Calculated properties

- elementary step HCOOH* + * → HCOO* + H* on Ru(10-11): rev-vdW-DF2 (remark: this method missed its lab check) activation barrier relative to the adsorbed reactant 0.43 eV, transition-state energy relative to the gas-phase reactant -0.65 eV
- surface reaction MoCl4_ads → MoCl3_ads + Cl_ads on Mo(110) with 7.1 × 10¹⁴ cm⁻² of preadsorbed CH3, 1.12 nm² cell: r2SCAN+rVV10//rev-vdW-DF2 (remark: the same calculation in rev-vdW-DF2 missed its lab check on clean surfaces' barriers) activation barrier relative to the adsorbed reactant 0.67 eV, transition-state energy relative to the gas-phase reactant -1.75 eV, ΔΔE_TS (covered − clean, each vs. gas phase) 3.98 eV